Formula & System & Theory & Remark & ¹⁷O C_Q [MHz] \\
\hline
amorphous InGaZnO4 (cooled at 3 K/ps) & O atom (bonded to 1 In, 1 Ga and 2 Zn at 1.88 to 2.23 Å), defect-free, quenched sample 1 & r2SCAN with semicore states & such values missed their lab check; a learned potential made the glass & -2.30 \\